DFT results

DFT-PBEsol run on ordered Cs0.5K0.5LiSe (P4mm, no. 99) finished: formation energy = -1.2 eV/atom
DFT-r2SCAN run on ordered Mg0.25Zn0.75Se (P-43m, no. 215) finished: formation energy = -1.0 eV/atom
AM05 run on KAuI2 (P63/mmc) finished: formation energy = -0.8 eV/atom
PET-MAD-S 1.6 (machine-learned potential) run on Ga3Al3P5As (P3m1) finished: formation energy = -0.6 eV/atom
MS-PBEl run on Cu2CdSnS2Se2 (Fmm2) (remark: doubtful: it includes the strain energy of another functional's geometry) finished: formation energy = -0.3 eV/atom
DFT-PBEsol run on PdPt4Ag4 (I4/mmm, no. 139) finished: formation energy = 0.0 eV/atom
PET-OMat-S (machine-learned potential) run on Ca2Co2AgAuGe4 (C222, no. 21) (remark: not the ground state) finished: formation energy = -0.3 eV/atom
BEEF-vdW run on Mg6La4CdAg (Fmm2, no. 42) finished: formation energy = -0.2 eV/atom